crystal & system & method & remark & log10 of the uptake rate ratio of Ru(0001) to HfO$_2$ at 150 °C & log10 of the uptake rate ratio of Ru(0001) to HfO$_2$ at 250 °C \\
\hline
Ru(0001) (clean) vs. a-HfO$_2$ (6.7 OH nm⁻²) & initial uptake of HfI4 after the inhibitor (dimethylamino)trimethylsilane (100 Pa; a layer with a one-molecule gap in each cell wherever it stays), precursor gas at 10 Pa & transition-state theory on rev-vdW-DF2//r²SCAN+rVV10 (no better than guessing on published processes) & this method missed its lab check on sticking probabilities; first steps on ideal surfaces, not a film's selectivity; one patch of a glass that a learned potential made; this approach missed its lab check on selectivity; uptake on HfO2 is rough; uptake on Ru(0001) may be too high & 3.1 & 3.6 \\